Simulation summary

## Ru (P63/mmc), interstitial C, most stable site, C next to 6 Ru, C taken from CH4 with release of H2
RPBE on rescaled r2SCAN geometries results
remark: the same calculation in r2SCAN missed its lab check on heats of solution
solution energy (without zero-point energy): 2.89 eV
solution energy (with zero-point energy from r2SCAN): 2.36 eV

## amorphous In-Ga-Zn-O (In:Ga:Zn = 3:1:1), O atom (bonded to 4 In; 3.96 Å from the defect) at interstitial H (charge -1; as H on metal; nearest metals In at 1.9 Å, In at 2.1 Å, In at 2.9 Å, In at 3.2 Å and In at 3.7 Å)
r2SCAN meta-GGA results
remark: not checked against measurements; a learned potential made the glass; usually not the lowest form at this charge; includes a lasting rearrangement of the glass; without the cell's charged background, about 0.2 eV higher per unit of positive charge; with the core hole its sign may differ
initial-state O 1s binding-energy shift (relative to its element's mean in the defect-free film): 0.05 eV
initial-state O 1s binding-energy shift (relative to the same atom without the defect): -0.14 eV

## MoS$_{2}$ in the monolayer limit, one impact of a neutral 25 eV Ar atom, arriving at 90° to the surface plane, directed at a point 0.1 Å from the center of the broadest gap among the uppermost atoms, line of approach 1.73 and 1.87 Å from two top sulfur atoms, target at 0 K, depths beneath the host's outermost atom, negative toward the vacuum
r2SCAN molecular dynamics results
remark: one trajectory, not a mean
depth of the projectile (at 1.2 fs): -3.27 Å
depth of the projectile (at 7.1 fs): -2.62 Å
depth of the projectile (at 13.1 fs): -1.97 Å
depth of the projectile (at 19.3 fs): -1.33 Å
depth of the projectile (at 26.5 fs): -0.69 Å
depth of the projectile (at 39.1 fs): 0.05 Å

## Si-N cleavage reaction in the SiN_x wet etch by aqueous HF (model cluster Si(OH)$_{3}$-N(SiH$_{3}$)$_{2}$), 1 M etchant, 3 more waters treated explicitly, associative channel
DLPNO-CCSD(T)/CBS//B3LYP-D4 plus ωB97M-V/SMD solvation results
remark: this method missed its lab check; the change with temperature is unreliable; ωB97M-V's Si-N barriers are far below those from measured etch rates
log10 of the Eyring rate per bond in s⁻¹ (80 °C, 1 mol/L of etchant): 0.0

## wurtzite aluminum nitride (P6$_{3}$mc), P on the Al site, charge +1, spin 1/2, about Cs symmetry, nucleus: Al with 4 N at 1.87 to 1.93 Å, 3.18 Å from the atom with the most spin
DD-PBE0 on HSE06 geometries results
remark: this charge is never the stable one; the isotropic part lacks core polarization
isotropic ²⁷Al hyperfine coupling a: 72.8 MHz
axial ²⁷Al hyperfine coupling b (A∥ = a + 2b): 4.09 MHz

## amorphous In-Ga-Zn oxide (In:Ga:Zn = 1:3:2), O atom (bonded to 2 Ga and 1 Zn; 3.00 Å from the defect) at interstitial H (charge -1; as H on metal; nearest metals In at 1.8 Å, Zn at 2.2 Å, Zn at 2.9 Å, Zn at 2.9 Å and Ga at 3.1 Å)
LAK on r2SCAN geometries results
remark: such values missed their lab check; a learned potential made the glass; usually not the lowest form at this charge; includes a lasting rearrangement of the glass
quadrupole coupling C_Q of ¹⁷O: 5.62 MHz

## aluminum in place of an tungsten atom in amorphous Ru$_{46}$W$_{28}$N$_{26}$, unweighted average over sites
PBEsol on r2SCAN geometries results
remark: not checked against measurements; a learned potential made the glass; some hops end in hardly any well; only 1 site gave a value; sites were chosen for an easy hop of the host's atom
barrier to hop into a neighbouring W vacancy: 0.34 eV
activation energy of the vacancy hop relative to W's own (barrier difference less binding): -1.02 eV

## gas-phase reaction Ge(Me-amd)2 → Ge(Me-amd) + Me-amd, Me-amd: N,N'-dimethylacetamidinato
a collision-limit estimate on r2SCAN-D4//PBE0-D3(BJ) results
remark: not checked against measurements
log10 of an upper bound on the high-pressure rate constant in s⁻¹ (200 °C): -9.8
log10 of an upper bound on the high-pressure rate constant in s⁻¹ (300 °C): -4.5
log10 of an upper bound on the high-pressure rate constant in s⁻¹ (400 °C): -0.7